the Sn + Os system (two neutral atoms in free space) (lowest potential curve found, separated-atom asymptote set to zero) was studied in scalar-relativistic r2SCAN (remark: not checked against measurements), where its energy relative to the separated atoms at R = 0.4 Å equals 8318.8 eV, its energy relative to the separated atoms at R = 0.45 Å equals 5762.2 eV, its energy relative to the separated atoms at R = 0.5 Å equals 4121.3 eV, its energy relative to the separated atoms at R = 0.6 Å equals 2260.3 eV, its energy relative to the separated atoms at R = 0.7 Å equals 1294.2 eV and its energy relative to the separated atoms at R = 0.8 Å equals 760.4 eV.

the Cr + Ag system (two neutral atoms in free space) (lowest potential curve found, separated-atom asymptote set to zero) was studied in scalar-relativistic Hartree-Fock (remark: not checked against measurements), where its energy relative to the separated atoms at R = 0.25 Å equals 11474.3 eV, its energy relative to the separated atoms at R = 0.3 Å equals 7403.2 eV, its energy relative to the separated atoms at R = 0.35 Å equals 4976.4 eV, its energy relative to the separated atoms at R = 0.4 Å equals 3472.8 eV, its energy relative to the separated atoms at R = 0.45 Å equals 2496.3 eV and its energy relative to the separated atoms at R = 0.5 Å equals 1845.4 eV.